First-principles data

| Crystal | Case | Functional | Remark | Result |
|---|---|---|---|---|
| exit-channel complex of the protolysis Co(CH2CHCH2)(CO)3(g) + HCOOH(g) → Co(HCOO)(CO)3(g) + CH3CHCH2(g) | singlet | ωB97X-D3(BJ) | - | H-C bond distance (bond that forms during the reaction) 1.10 Å; Mayer bond order of the H–C bond formed in the reaction 0.96 |
| TS of the silylation SiH(CH3)3(g) + SiH4(g) → CH3SiH(CH3)SiH3(g) + CH4(g) | singlet path | ωB97X-D3(BJ) | - | distance between the H and C atoms of the bond being made 1.32 Å; Mayer bond order (MBO) of the H–C bond being formed 0.43 |
| TS of the protolysis Rh(CH2CHCH2)3(g) + HI(g) → Rh(CH2CHCH2)2I(g) + CH3CHCH2(g) | singlet path | ωB97X-D3(BJ) | - | distance between the H and C atoms of the bond being made 1.49 Å; Mayer bond order (MBO) of the H–C bond being formed 0.30 |
| intermediate of the gas-phase silylation Rh(CH2CHCHCH2)Cp + SiH4 → Rh(CH2CHCHCH2)(SiH3) + CpH | singlet, whose only reacting bonds are the old Rh-C and the new Rh-Si, off the path | ωB97X-D3(BJ) | - | H-C bond distance (bond that forms during the reaction) 2.83 Å; Mayer bond order of the H–C bond formed in the reaction 0.02 |
| exit-channel complex of the protolysis Rh(CH2CHCH2)3(g) + HCl(g) → Rh(CH2CHCH2)2Cl(g) + CH3CHCH2(g) | singlet | ωB97X-D3(BJ) | - | H-C bond distance (bond that forms during the reaction) 1.10 Å; Mayer bond order of the H–C bond formed in the reaction 0.96 |
| transition state of the gas-phase silylation Ru(C2H5)Cp(CO)2 + SiH4 → Ru(C2H5)(SiH3)(CO)2 + CpH | singlet path | ωB97X-D3(BJ) | - | distance between the H and C atoms of the bond being made 1.56 Å; Mayer bond order (MBO) of the H–C bond being formed 0.34 |
| the transition state of the gas-phase protolysis IrCp(CO)2 + N2H4 → Ir(NH2NH)(CO)2 + CpH | singlet path | ωB97X-D3(BJ) | - | distance between the H and C atoms of the bond being made 1.18 Å; Mayer bond order (MBO) of the H–C bond being formed 0.72 |
| transition state of the gas-phase reaction Hf(MeCp)2(CH3)2 + Si(NH2)4 → Hf(NHSi(NH2)3)(MeCp)(CH3)2 + MeCpH | singlet path; second reactant: a molecular model of an amino group; surface modeled: silicon nitride; MeCpH: 1-methylcyclopentadiene | ωB97X-D3(BJ) | another of the model's groups binds in the highest saddle, which may lie too low | distance between the H and C atoms of the bond being made 1.40 Å; Mayer bond order (MBO) of the H–C bond being formed 0.51 |
| reactant complex of the gas-phase reaction Hf(CH3O)3Cp + C6H5OH → Hf(OC6H5)(CH3O)3 + CpH | singlet; second reactant: a molecular model of a phenolic hydroxyl; surface modeled: an oxidised carbon mask, or a resist | ωB97X-D3(BJ) | - | H-C bond distance (bond that forms during the reaction) 4.26 Å; Mayer bond order of the H–C bond formed in the reaction 0.00 |
| the product complex of the gas-phase silylation Ir(MeCp)(chd) + SiH4 → Ir(SiH3)(chd) + MeCpH | singlet; MeCpH: 1-methylcyclopentadiene, chd: 1,3-cyclohexadiene | ωB97X-D3(BJ) | - | H-C bond distance (bond that forms during the reaction) 1.10 Å; Mayer bond order of the H–C bond formed in the reaction 0.95 |
| transition state of the gas-phase silylation WH2Cp2 + SiH4 → WH2(SiH3)Cp + CpH | singlet path, step 2 of 2 | ωB97X-D3(BJ) | - | H-C bond distance (bond that forms during the reaction) 1.65 Å; Mayer bond order of the H–C bond formed in the reaction 0.26 |
| the gas-phase reaction Hf(N(CH3)2)3Cp + Si(NH2)4 → Hf(NHSi(NH2)3)(N(CH3)2)3 + CpH | second reactant: a molecular model of an amino group; surface modeled: silicon nitride | ωB97X-D3(BJ) | - | newly formed H–C bond distance in product 2 1.11 Å; Mayer bond index for the H-C bond formed in the second product 0.92 |
| the transition state of the gas-phase protolysis Co(CH2CHCH2)(CO)3 + CH3OH → Co(CH3O)(CO)3 + CH3CHCH2 | triplet path | ωB97X-D3(BJ) | - | distance between the H and C atoms of the bond being made 1.46 Å; Mayer bond order (MBO) of the H–C bond being formed 0.49 |
| the reactant complex of the gas-phase protolysis Al(CH3)2Cl + N2H4 → Al(NH2NH)(CH3)Cl + CH4 | singlet | ωB97X-D3(BJ) | - | H-C bond distance (bond that forms during the reaction) 3.05 Å; Mayer bond order of the H–C bond formed in the reaction 0.00 |
| reactant complex of the gas-phase reaction HfCp2Cl2 + SiH3OH → Hf(OSiH3)CpCl2 + CpH | singlet; second reactant: a molecular model of a lone silanol, in its smallest model; surface modeled: silica | ωB97X-D3(BJ) | - | H-C bond distance (bond that forms during the reaction) 3.10 Å; Mayer bond order of the H–C bond formed in the reaction 0.00 |
| the product complex of the gas-phase reaction HfCp2Cl2 + SiF(OH)(OSiH3)2 → Hf(OSiF(OSiH3)2)CpCl2 + CpH | singlet; second reactant: a molecular model of a silanol beside a fluoride; surface modeled: silica | ωB97X-D3(BJ) | - | H-C bond distance (bond that forms during the reaction) 1.10 Å; Mayer bond order of the H–C bond formed in the reaction 0.91 |
| gas-phase reaction CH3CH2OH + Si(CH3)(OSiH3)3 → CH4 + Si(OSiH3)3(OCH2CH3) | second reactant: a molecular model of a methyl; surface modeled: a low-k organosilicate | ωB97X-D3(BJ) | - | length of the newly formed H–C bond in the first product 1.10 Å; Mayer bond order (MBO) of the newly formed H–C bond in the first product 1.00; newly formed Si–O bond distance in product 2 1.63 Å; Mayer bond index for the Si-O bond formed in the second product 1.22; net charge on the second product's reaction-site silicon from Hirshfeld population analysis 0.60 e |
| transition state of the gas-phase protolysis Ni(CH2CHCH2)Cp + CH3OH → Ni(CH3O)Cp + CH3CHCH2 | singlet path | ωB97X-D3(BJ) | spin-contaminated | distance between the H and C atoms of the bond being made 1.36 Å; Mayer bond order (MBO) of the H–C bond being formed 0.56 |
| the transition state of the gas-phase protolysis Ir(EtCp)(cod) + HI → Ir(cod)I + EtCpH | singlet path; EtCpH: 1-ethylcyclopentadiene, cod: 1,5-cyclooctadiene | ωB97X-D3(BJ) | - | distance between the H and C atoms of the bond being made 1.18 Å; Mayer bond order (MBO) of the H–C bond being formed 0.70 |
| pre-reaction complex of the gas-phase protolysis Pt(CH2CHCH2)2 + HCOOH → Pt(CH2CHCH2)(HCOO) + CH3CHCH2 | singlet | ωB97X-D3(BJ) | - | H-C bond distance (bond that forms during the reaction) 2.67 Å; Mayer bond order of the H–C bond formed in the reaction 0.00 |
| the product complex of the gas-phase protolysis MoCp(CO)2(NO) + N2H4 → Mo(NH2NH)(CO)2(NO) + CpH | singlet | ωB97X-D3(BJ) | - | H-C bond distance (bond that forms during the reaction) 1.10 Å; Mayer bond order of the H–C bond formed in the reaction 0.92 |
| product complex of the gas-phase protolysis Rh(EtCp)(CO)2 + HI → RhI(CO)2 + EtCpH | singlet; EtCpH: 1-ethylcyclopentadiene | ωB97X-D3(BJ) | - | H-C bond distance (bond that forms during the reaction) 1.10 Å; Mayer bond order of the H–C bond formed in the reaction 0.92 |
| reactant complex of the gas-phase protolysis Ir(EtCp)(cod) + HCl → Ir(cod)Cl + EtCpH | singlet; EtCpH: 1-ethylcyclopentadiene, cod: 1,5-cyclooctadiene | ωB97X-D3(BJ) | - | H-C bond distance (bond that forms during the reaction) 2.79 Å; Mayer bond order of the H–C bond formed in the reaction 0.00 |
| the reactant complex of the gas-phase protolysis In(CH3)3 + CH3OH → In(CH3O)(CH3)2 + CH4 | singlet | ωB97X-D3(BJ) | - | H-C bond distance (bond that forms during the reaction) 3.42 Å; Mayer bond order of the H–C bond formed in the reaction 0.00 |